Simulation summary

Within OFR2, tetragonal ordered Hf0.2Zr0.8Zn in P4/mmm (-1.6% uniaxial strain along [100]) is found to have an electronic density of states near the Fermi level (within about 0.2 eV) of 0.280 states/eV per atom.